With PBEsol on r²SCAN+rVV10 geometries, we obtain for a free-standing (110) film of 6 cation layers cut from tetragonal (P42/nmc) HfO2 (indexed on a 3.6 × 3.6 × 5.2 Å cell, at -3% biaxial strain, bare) (remark: not checked against measurements; it may have no barrier to the lower form; only metastable) a surface energy (mean of both faces, relative to the equally strained crystal) of 1.70 J/m², an energy relative to the bulk monoclinic (P21/c) phase without strain of 657.4 meV per cation and a magnitude of the difference between its faces' vacuum levels of 0.00 eV.

Calculations on a freestanding (011)-oriented antipolar Pbca ZrO$_{2}$ thin film with a thickness of 12 cation layers (indexed on a 10.1 × 5.3 × 5.1 Å cell, bare) with r²SCAN on r²SCAN+rVV10 geometries (remark: not checked against measurements) yield a surface energy (mean of both faces) of 1.71 J/m², an energy relative to the bulk monoclinic (P21/c) phase of 367.2 meV per cation, an energy of the crystal that it was cut from relative to the bulk monoclinic (P21/c) phase of 39.8 meV per cation and a magnitude of the difference between its faces' vacuum levels of 0.01 eV.

Calculations on a free-standing (011) film of 8 cation layers cut from monoclinic (P21/c) Hf0.5Zr0.5O2 (Hf and Zr in alternate planes, in-plane lattice relaxed, with areas as cut, bare) with HSE06 on r²SCAN+rVV10 geometries (remark: not checked against measurements) yield a surface energy (mean of both faces) of 1.52 J/m², an energy relative to the bulk monoclinic (P21/c) phase of 446.4 meV per cation and a magnitude of the difference between its faces' vacuum levels of 0.03 eV.